DFT results

Compound	Symmetry	Case	Method	Result
ordered Ge₀.₂₅Si₀.₇₅O₂	P2/m	biaxial ε∥ = +1%, (001) plane	DFT-PBEsol	longest distance from Ge to its first shell of neighbours 1.928 Å; strain normal to the (001) plane -0.943 %
Na6Cl5Br	Cmmm	-1.5% biaxial strain in the (010) plane	DFT-PBE	volume 23.2 Å³ per atom
ZrSn₃C₄	P4̄3m	ε_[001] = +1.5%, uniaxial	DFT-PBEsol	static dielectric constant 16.3
ordered NiSi₀.₂₅Ge₀.₇₅	Pm	biaxial ε∥ = +1%, (001) plane	MACE-MPA-0 (machine-learned potential)	energy relative to the unstrained cell 1.575 meV/atom; mean in-plane stress, positive in tension 1.885 GPa